{"formula": "SrCuBr₄", "sg": "I4/mcm", "xc": "PBEsol", "remark": "doubtful", "Voigt–Reuss–Hill shear modulus [GPa]": 4.00, "isotropic Young's modulus in the Voigt–Reuss–Hill (VRH) scheme [GPa]": 11.52, "single-crystal elastic constant C11 [GPa]": 46.87, "single-crystal elastic constant C12 [GPa]": 24.74, "single-crystal elastic constant C13 [GPa]": 26.18, "single-crystal elastic constant C33 [GPa]": 47.97}